DFT results

* Ti2Rh6H (Fm-3m, #225): r²SCAN calculated E_gap 0.0 eV
* Sc5N4 (I4/m, #87), spin-orbit: if heavy: r²SCAN r2SCAN resistivity of a square wire of width 8 nm at 300 K, including any spin-orbit correction 42.8 μΩ·cm
* Hf2BN (Cmcm, #63): r²SCAN G 148 GPa, Young's modulus E 365 GPa
* TaNbO4 (C2/m, #12): r²SCAN electronic contribution to the dielectric constant from r2SCAN 7.88
* YHf3Ir2 (Pmc21, #26): r²SCAN calculated E_gap 0.0 eV
* K2SbAs(001) surface (P21/c, #14): r2SCAN+rVV10 surface energy γ 0.3 J/m2
* zinc silicon arsenide (P-4m2, #115): strained cells' levels (r2SCAN, without spin-orbit coupling) CBM deformation potential E_def 4.7 eV
* KMgAs (P4/nmm, #129): ensemble Monte Carlo (on r2SCAN's valleys corrected by HSE06) (v_peak − v_d(2E_peak))/v_peak for electrons at 600 K 31 %, maximum electron drift velocity (T = 600 K) 0.91 10⁷ cm/s, electric field to reach 90% of the maximum electron drift velocity at 600 K 47 kV/cm, Monte Carlo electron mobility along the field at 600 K 190 cm2/V·s, electron peak-velocity field at 600 K 62 kV/cm, average electron energy at 100 kV/cm and 600 K 0.668 eV
* ScGa3N4 (Cm, #8): G0W0 with spin-orbit coupling calculated E_gap 3.5 eV
* TiGeTe6(001) surface (C2/m, #12): r2SCAN+rVV10 surface energy γ 0.2 J/m2
* Ca3Nb4O12F2 (R-3m, #166): HSE calculated direct gap E_g^dir 4.61 eV, density ρ 4.26 g/cm³, decomposition energy ΔE_d (compound minus competing phases) 31 meV per atom
* Ti3Ru4Si (Im-3m, #229), start: PBEsol: G₀W₀@PBEsol PBEsol+G0W0 quasiparticle lifetime of electrons 2 eV above the Fermi level 10.9 fs, electron inelastic mean free path at 2 eV (G0W0 on top of PBEsol) 2.8 nm, G0W0/PBEsol hot-hole lifetime at 2 eV 18.5 fs, hole inelastic mean free path at 2 eV (G0W0 on top of PBEsol) 5.1 nm, electron inelastic mean free path at 5 eV (G0W0 on top of PBEsol) 1.1 nm
* HgAl2Te4 (I-4, #82): HSE calculated E_gap 1.9 eV
* Sr2La2O5 (Cmcm): HSE cell volume per atom 17 Å3/atom
* Dy2MgTiO6 (P21/c, #14): r²SCAN density ρ 7.29 g/cm³, decomposition energy ΔE_d (compound minus competing phases) -6 meV per atom
* TaVC (P3m1, #156): r2SCAN+rVV10 bulk modulus 255 GPa